Calculated properties

According to r²SCAN, F₆LiLuZn (space group P312) has a mass density of 5.59 g/cc, an energy relative to the most stable decomposition products of 38 meV per atom and a cohesion energy of 4.90 eV/atom.
According to r²SCAN, CdNNi₂Rh (space group P4/mmm) has a mass density of 9.59 g/cc, an energy relative to the most stable decomposition products of 36 meV per atom, a cohesion energy of 4.17 eV/atom and a DOS at E_F of 0.76 per eV per atom.
According to rev-vdW-DF2, lead chloride iodide (space group Cmcm) has a mass density of 6.00 g/cc.
According to r²SCAN, LaBe2Al (space group R-3m) has a mass density of 4.14 g/cc, a cohesion energy of 3.89 eV/atom and a DOS at E_F of 0.501 per eV per atom.
According to r2SCAN+D4, Lu2Se2ClF (space group P21/m) has a mass density of 6.48 g/cc.
At the r2SCAN+rVV10 level, BCLi₂ (space group R3̄m) shows a mass density of 1.53 g/cc, an energy relative to the most stable decomposition products of 17 meV per atom, a cohesion energy of 4.63 eV/atom and a DOS at E_F of 0.13 per eV per atom.
According to r²SCAN, Li3Pt2H3 (space group I4/mmm) has a mass density of 8.68 g/cc, a cohesion energy of 3.37 eV/atom and a DOS at E_F of 0.158 per eV per atom.
According to r2SCAN+U, TlBaCoF6 (space group F-43m) has a mass density of 6.28 g/cc and an energy relative to the most stable decomposition products of 62 meV per atom.
According to PBEsol, GaNi₅PdTe₂ (space group I4mm) has a mass density of 8.86 g/cc and a DOS at E_F of 0.50 per eV per atom.
Experimentally, PbTiO3 (P4mm) has a density of 7.78 g/cm³ (ceramic). According to PBEsol, tetragonal lead titanate (space group P4mm) has a mass density of 7.92 g/cc.
As measured, SiN (phase not stated) has a density of 3.17 g/cm³ (silicocyanogen, (Si2N2)x). According to r²SCAN, silicon mononitride (space group Cmc2₁) has a mass density of 2.78 g/cc and a cohesion energy of 5.71 eV/atom.
At the PBEsol level, NaO₅PTi (space group Cc) shows a mass density of 3.34 g/cc.
According to r2SCAN+rVV10, SiSe (space group Cmcm) has a mass density of 3.62 g/cc, an energy relative to the most stable decomposition products of 49 meV per atom, a cohesion energy of 4.09 eV/atom and a DOS at E_F of 0.01 per eV per atom.
According to r²SCAN, Hf₃Mo₃Sb₂Si (space group P6̄2m) has a mass density of 11.03 g/cc, a cohesion energy of 5.60 eV/atom and a DOS at E_F of 0.497 per eV per atom.
Measurements on TeO2 (P41212) find a cohesive energy of 3.57 eV per atom (heats of formation). Measurements on TeO2 (tetragonal 422, P41212) find a density of 5990 kg/m³. According to r2SCAN+rVV10, tellurium dioxide (space group Pmc2₁) has a mass density of 5.87 g/cc, an energy relative to the most stable decomposition products of 41 meV per atom and a cohesion energy of 3.81 eV/atom.
At the PBE level, Li2Hg2In (space group I4mm) shows a mass density of 8.62 g/cc, an energy relative to the most stable decomposition products of 11 meV per atom, a cohesion energy of 1.47 eV/atom and a DOS at E_F of 0.32 per eV per atom.
In the lab, AgO (P21/c) shows a density of 7.4 g/cm³ (pycnometer). According to r²SCAN, silver(II) oxide (space group Cccm) has a mass density of 7.80 g/cc, an energy relative to the most stable decomposition products of 25 meV per atom, a cohesion energy of 2.99 eV/atom and a DOS at E_F of 0.47 per eV per atom.
At the r2SCAN+rVV10 level, Bi₃LaS₆ (space group Pmn2₁) shows a mass density of 6.37 g/cc, an energy relative to the most stable decomposition products of 10 meV per atom and a cohesion energy of 4.00 eV/atom.
According to r²SCAN, antimony phosphide (space group Fm3̄m) has a mass density of 5.78 g/cc, an energy relative to the most stable decomposition products of 162 meV per atom, a cohesion energy of 2.80 eV/atom and a DOS at E_F of 0.32 per eV per atom.
At the r²SCAN level, Ba2PdPt (space group Pmma) shows a mass density of 7.77 g/cc, an energy relative to the most stable decomposition products of -2 meV per atom, a cohesion energy of 4.21 eV/atom and a DOS at E_F of 0.26 per eV per atom.
As measured, TlSbS2 (weissbergite, P-1) has a density of 6.1 g/cm³ (X-ray). At the rev-vdW-DF2 level, thallium antimony sulfide (space group Pm) shows a mass density of 5.96 g/cc and an energy relative to the most stable decomposition products of 34 meV per atom.
At the r2SCAN+rVV10 level, AgCl₃Sn (space group R3c) shows a mass density of 4.09 g/cc and a cohesion energy of 3.08 eV/atom.
At the r²SCAN level, FH₂O₅Sc₃ (space group Pmn2₁) shows a mass density of 3.45 g/cc and a cohesion energy of 6.02 eV/atom.
In the lab, KPO3 (phase not stated) shows a density of 2.393 g/cm³. According to r²SCAN, potassium Kurrol's salt (KPO₃) has a mass density of 2.42 g/cc, an energy relative to the most stable decomposition products of -76 meV per atom and a cohesion energy of 5.00 eV/atom.